| crystal | space group | case | functional | volume [Å³/atom] |
|---|---|---|---|---|
| rhombohedral double perovskite Sr2CrOsO6 | - | - | PBE+U | 12 |
| Ti4NiCd | P4/mmm | - | DFT-PBE | 17 |
| K10I9 | C2/m, No. 12 | - | r²SCAN+rVV10 | 45 |
| BeGeP2 | I-42d | - | r²SCAN+rVV10 | 17 |
| Rb2PtO2 | Immm, No. 71 | - | DFT-PBE | 19 |
| ScTi2Cu2P4 | P-3m1 | no spin | DFT (r2SCAN) | 16 |
| Ca3In2As4 | Pnnm | - | DFT (r2SCAN) | 26 |
| NaLi3Pt2Bi2 | R3m | - | DFT (r2SCAN) | 18 |
| YScO3 | Pnma | - | DFT (r2SCAN) | 12 |
| P2O2F4 | P1, No. 1 | - | r²SCAN+D4 | 15 |
| CaY2I6 | P312, No. 149 | - | r²SCAN+rVV10 | 39 |
| TaMnNi2 | I-4m2, No. 119 | - | DFT-PBE | 13 |